First-principles data

Task: estimate the r2SCAN+rVV10 result for tetragonal (P42/nmc) ZrO2 with Sr on 6.25% of the cation sites and compensating vacancies on 3.12% of the O sites (clamped to the polar phase's (111) plane at +2% biaxial strain, in its own lowest orientation, one quasi-random Zr30Sr2O62 cell) (remark: this method missed its lab check).
Answer: energy relative to the monoclinic film -28.0 meV per formula unit

Task: estimate the r2SCAN+rVV10 result for La:ZrO$_{2}$ in the antipolar Pbca phase, 12.5 cation% La, with compensating V_O on 3.12% of O sites (clamped to the polar phase's (001) plane at -2% biaxial strain, in its own lowest orientation, one quasi-random Zr28La4O62 cell) (remark: not checked against measurements).
Answer: energy relative to the monoclinic film -48.1 meV per formula unit